DFT results

Crystal; Symmetry; System; Theory; Remark; Result
tetragonal RbAu4In2; I4/mcm; relaxed using the r2SCAN functional; DFT-HSE06; -; "areal ballistic conductance for transport normal to the (001) plane 0.507 ×10¹⁵ S/m²; areal ballistic conductance for transport normal to the (100) plane 0.288 ×10¹⁵ S/m²; areal ballistic conductance for transport normal to the (110) plane 0.276 ×10¹⁵ S/m²; areal ballistic conductance for transport normal to the (101) plane 0.424 ×10¹⁵ S/m²; areal ballistic conductance for transport normal to the (111) plane 0.392 ×10¹⁵ S/m²"
amorphous In-Ga-Zn oxide (In:Ga:Zn = 1:1:4); -; "In atom (bonded to 6 O; 2.13 Å from the defect) at an O vacancy holding one H (charge -1; as H on metal; the missing O was bonded to 4 Zn; nearest metals Zn at 1.5 Å, Zn at 1.7 Å, In at 2.1 Å, Zn at 2.7 Å and Zn at 3.3 Å)"; LAK on r2SCAN geometries; "such values missed their lab check, which had only other elements; a learned potential made the glass; it may ionize in a larger cell; metals trap two of the electrons, and in HSE06 such forms are almost never as stable as charge +1"; indium-115 quadrupolar coupling C_Q 283 MHz
Mo2N; I41/amd; free-standing 0.75 nm thick (101) film, 12 atomic layers, both faces Mo-terminated and cut 0.94 Å above the next Mo/N layer, 300 K, current along [010]; RPBE on rescaled r2SCAN geometries; not checked against measurements; "ballistic electrical conductance per unit transverse length 5.16 G₀/nm; area-normalized ballistic conductance 0.529 ×10¹⁵ S/m²; bulk-normalized ballistic conductance per area 0.573; conductivity normalised by its bulk value at the same constant τ 0.403"
gaseous Fe(CO)2(NO)2⁻; -; doublet, anion of: dicarbonyldinitrosyliron; ωB97X-D3(BJ); -; "distance between the central Fe atom and a coordinating C atom 1.813 angstrom; distance between the central Fe atom and a coordinating N atom 1.771 angstrom; angle subtended at Fe by two C atoms 93 deg; C-Fe-N bond angle 110 deg; angle subtended at Fe by two N atoms 121 deg"
the reaction SiFI3* → SiI3* + F* on Si-terminated CoSi2(111); -; -; harmonic transition-state theory on RPBE//rev-vdW-DF2; "a lower path, on which other bonds change too, may exist; only an estimate, as no saddle converged; further bonds break past the saddle"; "log10 of the reverse rate coefficient in s⁻¹ per surface site at 300 °C, for unit coverages of the reacting species -4.0; log10 of the reactive uptake coefficient per gas-surface collision at T = 300 °C -19.7"
pristine rutile TiO2(110) after substitution of 2 Cl for each of 0.9 O/nm²; -; reaction O(surface) + 2 HCl(g) → 2 Cl(surface) + H2O(g), A = 1.15 nm² per surface cell; rev-vdW-DF2//r2SCAN+rVV10; "not checked against measurements; a rebuilt layer, which a real surface needn't reach; sensitive to the slab's thickness"; average reaction energy from zero to this coverage -1.17 eV
Mo/Ti(0001) (single adatom, 1.5% biaxial tensile strain); -; -; transition-state theory on RPBE with PBEsol's prefactor; "not checked against measurements; functionals disagree on its spin"; "hop frequency per pathway in the easiest direction at 25 °C 3.3e+09 s⁻¹; hop frequency per pathway in the easiest direction at 100 °C 1.2e+10 s⁻¹; hop frequency per pathway in the easiest direction at 250 °C 5.1e+10 s⁻¹"
gas-phase ligand exchange Mo(CH2CHCH2)Cp(CO)2 + Zn(C2H5)2 → Mo(C2H5)Cp(CO)2 + Zn(CH2CHCH2)(C2H5); -; -; ωB97X-D3(BJ); -; "reacting Mo-C bond length in reactant 1 2.20 angstrom; MBO of the reacting Mo–C bond in reactant 1 1.98; q_Hirshfeld(Mo) in the first reactant 0.38 e; separation between the Zn and C atoms of the second reactant's reacting bond 1.96 angstrom; BO_Mayer(Zn–C) of the reacting bond in reactant 2 0.97; q_Hirshfeld(Zn) in reactant 2 0.48 e"
the reaction Al(C2H5)(hfac)* → Al(hfac)* + C2H5* on Al-terminated θ-CuAl2(001); -; hfac: hexafluoroacetylacetonate; optB88-vdW//rev-vdW-DF2; the same calculation in rev-vdW-DF2 missed its lab check; activation barrier relative to the adsorbed reactant 1.16 eV
Ti-doped polar orthorhombic HfO2 (Pca2₁) with Ti on 6.25% of cation sites; -; fully relaxed at zero stress, one Hf30Ti2O64 special quasirandom structure, uniform switching path that exchanges the polar and spacer layers; HSE06 on r2SCAN+rVV10 geometries; "not checked against measurements; may be too low, as this method's own top may lie elsewhere"; polarization reversal barrier 25.6 meV per formula unit
Hf on W's site beside an adatom of H in free-standing monolayer 2H-WS2; -; -; r2SCAN+rVV10; -; ground-state charge for electron chemical potential at midgap -1 e
monoclinic InGaZnO4; P2/m; substitutional rhenium impurity at the gallium site (Re_Ga), cation-ordered structure, total magnetic moment 0 μB for q = +4 and 1 μB for q = +3; DFT-HSE06; such energies were too low in their lab check; "vertical optical emission energy, conduction band to defect, charge +4 before capture 1.46 eV; vertical valence-band-to-defect transition energy, initial charge +4 1.56 eV"